DFT results

When SnGe2N4 (No. 11) is calculated with DFT-LDA, the effective mass of electrons is 0.20 m₀. We ran PBE+D3(BJ) on MoSeTe (P63mc) and found that its effective mass of electrons is 0.49 m₀.